DFT results

crystal	space group	case	theory	remark	result
InTe (indium(II) telluride)	C2/m, no. 12	-	PBE+D3	doubtful: it relaxed to a cell whose proportions differ from the given one's by over 8%	shear modulus (Hill average) 14.79 GPa; Young's modulus (Hill average) 36.85 GPa; Poisson's ratio (Hill average) 0.246
In4Cu7Ni	P-3m1, no. 164	-	AM05	-	energy of formation 0.01 eV/atom
Ru2GeSi	P21, no. 4	-	PBE	-	energy of formation -0.43 eV/atom
MnBiInTe4	-	sheet	RPBE	doubtful	work function 4.85 eV
Rh3Co7	P3m1	+2% biaxial strain in the (0001) plane, other dimensions held	LDA	-	density of states within about 0.2 eV of the Fermi level 1.172 states/eV per atom; spin polarisation near the Fermi level -18.18 %; largest spin moment on one atom 1.729 μB
PdPtGeSi	Pmn21, no. 31	in the unit cell of PtNiGeSi	PBE	-	density of states at the Fermi level 0.256 states/eV per atom
Cu4Nb5Si4	I4/m, no. 87	-	LDA	-	density of states within about 0.4 eV of the Fermi level 0.352 states/eV per atom
Ge2NbAsTe5	P3m1, no. 156	-	PET-OMat-S (machine-learned potential)	doubtful: it includes the strain energy of another functional's geometry	energy of formation -0.10 eV/atom